Crystal; Space group; Case; Functional; Remark; Result
Y₃AlO₆; P2₁/c, no. 14; -; DFT-r2SCAN; -; computed band gap 5.41 eV
RaAg₂SiSe₄; I222, no. 23; -; r2SCAN+rVV10; -; volume 26.7 Å³/atom
PtRuP8F24; Amm2; (101) surface; r2SCAN+rVV10; perhaps lowered by a distortion; surface energy 0.11 J/m2
CaMg₂AlN₃; P6₃mc, no. 186; -; r2SCAN+rVV10; -; "shear modulus 82 GPa; Young's modulus 201 GPa"
Co₂ZnGe₂; P3̄m1, no. 164; -; DFT-r2SCAN; -; "density 8.27 g/cm³; cohesive energy 3.75 eV/atom; states at Fermi level 0.572 per eV per atom"
Ga₂SiO₅; Pnnm, no. 58; -; optB86b-vdW; -; formation energy -2.29 eV/atom
Th₂SnO₅; P4/nmm, no. 129; -; DFT-r2SCAN; -; volume 15.6 Å³/atom
Ru₄GeSi₃; R3, no. 146; -; DFT-r2SCAN; -; formation energy -0.55 eV/atom
SrPbTe₂; I4₁/amd, no. 141; (105) surface plane; r2SCAN+rVV10; -; surface energy 0.48 J/m2
Mg₃Ta₅Si₄N₁₄; P3m1, no. 156; -; DFT-r2SCAN; -; volume 10.6 Å³/atom
Sr₂CdGe₃(PO₄)₆; C2/c, no. 15; -; r2SCANh; -; magnetic moment 0.00 μB/atom
LiV₇O₁₆; Pm, no. 6; -; r2SCAN+U; -; formation energy -2.38 eV/atom
RbNa6Zn8InF24; R3; -; r2SCAN+rVV10; -; magnetic moment 0.00 μB/atom
NiPd3Be4; P4/mmm; -; DFT-r2SCAN; -; formation energy -0.53 eV/atom
Ag₃TaF₈; C2/c, no. 15; -; r2SCAN+rVV10; -; "density 6.86 g/cm³; energy above competing phases -24 meV/atom; cohesive energy 4.45 eV/atom"
ScHf₃N₅; Cm, no. 8; -; DFT-r2SCAN; -; magnetic moment 0.00 μB/atom
Nb6I13F; Cmc21; -; r2SCAN+rVV10; -; "density 5.36 g/cm³; energy above competing phases 33 meV/atom; cohesive energy 3.79 eV/atom"
BaLaZr3Ru2SnSe; P4/nmm; (001) surface; DFT-r2SCAN; -; work function 1.78 eV
wolframite NiWO₄; -; -; r2SCAN+rVV10; -; magnetic moment 0.00 μB/atom
Ge₇Si₂₅; P1, no. 1; -; DFT-r2SCAN; -; bulk modulus 92 GPa
Bi₆O₈Te; R3̄, no. 148; -; a fit to the RPA's screening (on r2SCAN's bands); -; inverse range of the screening 1.18 Å⁻¹
K₁₁CuSi₁₂O₁₂N₁₂; P1, no. 1; -; r2SCAN+rVV10; -; bulk modulus 97 GPa
In4W6N9; P-62m; -; r2SCAN+rVV10; -; "shear modulus 39 GPa; Young's modulus 105 GPa"
Ti₂TaO₃; P4/mmm, no. 123; -; DFT-r2SCAN; -; "density 7.76 g/cm³; cohesive energy 6.83 eV/atom; states at Fermi level 0.62 per eV per atom"